Within HSE, a (001)-oriented monoclinic KCu2(SO4)2(OH)2 surface [C2/m, no. 12] (outermost layer a half-occupied layer of KO2, subsurface S, from the bulk band edges) is found to have an ionization potential of 8.10 eV.

N_O in monoclinic tritin tetroxide (Sn3O4) [P2_1/c, no. 14] (at (0.1, 0.2, 0.72), Wyckoff 4e, for the growth condition that minimizes the defect's E_f) was studied in r2SCAN+rVV10 with HSE06 band edges (remark: further charges may be stable), where its formation energy with Fermi level in mid gap equals 2.07 eV.

Mn_Sn in cubic Sr6SnO8 [Fm-3m, no. 225] was studied in r2SCAN with HSE06 band edges (remark: further charges may be stable), where its transition level above valence band (+2/+1) equals 0.40 eV, its transition level below conduction band (+2/+1) equals 3.56 eV, its transition level above valence band (+1/0) equals 0.77 eV and its transition level below conduction band (+1/0) equals 3.20 eV.

Within HSE, a (011)-oriented triclinic ordered In0.5Ga1.5O3 surface [P-1, no. 2] (outermost layer Ga, subsurface O, from the bulk band edges) is found to have an electron affinity of 5.34 eV.

Within r2SCAN+rVV10, GeAsS [Pnna] is found to have an exfoliation energy of 17.1 meV/Å², an exfoliation energy of 71 meV/atom, a layer ionisation energy of 6.27 eV and a layer electron affinity of 3.65 eV.

Within r²SCAN, a (101)-oriented tetragonal LaRh2B2C surface [I4/mmm, no. 139] (outermost layer a half-occupied layer of La, subsurface Rh) is found to have a tensile surface stress averaged over directions of 1.8 N/m.

a (11-20)-oriented hexagonal Ti3Rh2In3 surface [P-62m, no. 189] (outermost layer 2 In, subsurface In) was studied in r²SCAN, where its work function equals 4.34 eV.

A vacancy of O next to a vacancy of Si in Si2N2O [Cmc21] was studied in PBE0 (remark: v_O–v_Si(-3) may not be converged), where its transition level above valence band (-2/-3) equals 4.59 eV.

A small electron polaron in ordoñezite (zinc antimonate) was studied in r²SCAN (remark: no self-trapped carrier was found), where its trapping energy equals 0.00 eV.

a (100)-oriented NaCl-type lanthanum antimonide surface (outermost layer LaSb, subsurface LaSb) was studied in r2SCAN+rVV10, where its surface energy equals 0.68 J/m².

Within r²SCAN, Ca_Hf-Lu_Hf in monoclinic hafnia is found to have a binding energy (positive if they attract) (Ca_Hf(-2) + Lu_Hf(-1) → Ca_Hf–Lu_Hf(-3)) of -0.37 eV.

V_Si in triclinic Ca2TiSnSi2O10 [P-1, no. 2] (in the growth environment that most promotes this defect) was studied in r2SCAN with HSE06 band edges (remark: further charges may be stable), where its formation energy with Fermi level at valence band top (charge -2) equals 10.58 eV, its formation energy with Fermi level at valence band top (charge -3) equals 13.10 eV and its formation energy with Fermi level at valence band top (charge -4) equals 15.95 eV.

Within r²SCAN, a (001)-oriented orthorhombic MoFe2B4 surface [Immm, no. 71] (outermost layer Fe, subsurface B) is found to have a surface energy of 2.17 J/m².

Neutral V_Pt in cubic SrPtSi [P2_13, no. 198] (Pt-rich regime) was studied in r²SCAN, where its defect formation energy equals 3.54 eV.

Within r²SCAN, a self-localized hole in rutile tin dioxide is found to have a trapping energy of 0.19 eV, a level above valence band of 1.11 eV, a distortion energy of 0.92 eV and a hopping barrier of 0.13 eV.

A (230) slab of orthorhombic lithium orthotantalate (Li3TaO4) [Pmn2_1, no. 31] (outermost layer LiO (out of Li3TaO4), subsurface Li2TaO3 (out of Li3TaO4) and Li3TaO4, from the bulk band edges) was studied in HSE, where its electron affinity equals 0.55 eV.

Cl_S in monoclinic calcium thiocyanate (Ca(SCN)2) [C2/c, no. 15] was studied in HSE, where its transition level above valence band (+1/-1) equals 1.59 eV and its transition level below conduction band (+1/-1) equals 3.01 eV.

The (001) surface of Sr3Mn2O7 [I4/mmm] (ending in O over Sr) was studied in r2SCAN+U, where its outer atoms move out from slab middle (O) equals 0.00 Å.

V_Ga in trigonal Ag2InGaO4 [P-3m1, no. 164] was studied in r2SCAN with HSE06 band edges (remark: further charges may be stable), where its transition level above valence band (+1/-1) equals 0.48 eV, its transition level below conduction band (+1/-1) equals 1.27 eV, its transition level above valence band (-2/-3) equals 1.28 eV and its transition level below conduction band (-2/-3) equals 0.47 eV.

Within r2SCAN+rVV10, a (100)-oriented orthorhombic BaSrMnSe3 surface [Pnma, no. 62] (outermost layer Sr, subsurface Se, Ba, Se, Mn and Se, from the bulk band edges) is found to have an ionization potential of 2.96 eV.

Within r2SCAN+rVV10 with HSE06 band edges, P_i in monoclinic Sr3ScP3 [P2_1/c, no. 14] (remark: further charges may be stable) is found to have a transition level above valence band (+4/+3) of 0.06 eV, a transition level below conduction band (+4/+3) of 2.29 eV, a transition level above valence band (+3/+1) of 0.41 eV, a transition level below conduction band (+3/+1) of 1.94 eV, a transition level above valence band (+1/-1) of 0.90 eV and a transition level below conduction band (+1/-1) of 1.45 eV.

a (010)-oriented orthorhombic CaCTeO5 surface [Pbca, no. 61] (outermost layer O, subsurface Te, from the bulk band edges) was studied in HSE, where its ionization potential equals 7.89 eV.

Within r2SCAN+rVV10, a (110)-oriented tetragonal Ca4P2Te surface [I-42d, no. 122] (outermost layer a half-occupied layer of Ca, subsurface P, Ca, Te, Ca, P, 2 Ca and P, from the bulk band edges) is found to have an ionization potential of 3.23 eV.

Within r²SCAN, a (100)-oriented tetragonal LiBeAs surface [P4/nmm, no. 129] (outermost layer LiBeAs, subsurface LiBeAs) is found to have a surface energy of 0.64 J/m².